First-principles data

When rock-salt BaO is calculated with r²SCAN, the volume is 21.6 Å^3/atom.